At the DFT-HSE06 level, Si-site W in 3C-silicon carbide (F-43m) (3C polytype, charge 0, spin 1, about Td symmetry, nucleus: Si with 4 C at 1.88 to 1.89 Å, 5.35 Å from the atom with the most spin, mean of 12 alike) (remark: the isotropic part lacks core polarization) shows an isotropic ²⁹Si hyperfine coupling a of -1.14 MHz and an axial ²⁹Si hyperfine coupling b (A∥ = a + 2b) of -0.09 MHz.